Computed values

| compound | space group | system | method | result |
|---|---|---|---|---|
| MgZr₃Au₂NiAl₂ | Amm2, No. 38 | - | DFT (PBEsol) | min. optical phonon freq. at Γ (imag. as negative) 82.98 1/cm; electron-phonon coupling parameter 0.510; electron MFP at 300 K 2.636 nm |
| SiSn | P-6m2 | at 2 GPa | GFN1-xTB (tight binding) | min. optical phonon freq. at Γ (imag. as negative) 35.69 1/cm |